compound & space group & system & functional & atomic volume [Å3/atom] \\
\hline
Ti4NiP & P4/mcc, No. 124 & +0.75% (100) biaxial strain & DFT-PBEsol & 14.4 \\